First-principles data

LAK with a full core hole on r2SCAN geometries predicts that an O atom (neighbours Zn at 1.99 Å (which has 4 O), Zn at 2.02 Å (4 O), Zn at 2.02 Å (4 O), In at 2.21 Å (5 O); 2.44 Å from the defect) at an O vacancy (charge +2; the missing O was bonded to 2 In and 2 Zn; nearest metals Zn at 2.0 Å, In at 2.4 Å, Zn at 2.6 Å, In at 2.9 Å and Zn at 3.3 Å) in amorphous oxide of In and Zn in the atomic ratio 1:5 (1 eV broadening, energy scale calibrated to ZnO's measured peak) (remark: such values missed their lab check; a learned potential made the glass) has an O K-edge absorption onset at a cross section of 0.25 Mb of 531.00 eV, a normalized first moment of the O K-edge XAS spectrum over 528–548 eV of 538.50 eV, an O K-edge NEXAFS peak position (1st of 4) of 531.8 eV, an O K-edge XAS peak position (peak 2 of 4) of 534.6 eV, an O K-edge photoabsorption peak location (no. 3 of 4) of 539.2 eV and a photon energy of the 4th of 4 absorption maxima at the oxygen K edge of 546.5 eV.
LAK with a full core hole on r2SCAN geometries gives an O atom (neighbours In at 2.15 Å (which has 6 O), In at 2.18 Å (6 O), Zn at 2.20 Å (5 O), In at 2.24 Å (6 O)) in amorphous oxide with a metal composition of In:Ga:Zn = 4:1:1 (defect-free, quenched sample 6, 1 eV broadening, energy scale calibrated to ZnO's measured peak) (remark: such values missed their lab check; a learned potential made the glass) an O K-edge absorption onset at a cross section of 0.25 Mb of 531.99 eV, a normalized first moment of the O K-edge XAS spectrum over 528–548 eV of 537.86 eV, an O K-edge NEXAFS peak position (1st of 2) of 534.0 eV and an O K-edge XAS peak position (peak 2 of 2) of 538.0 eV.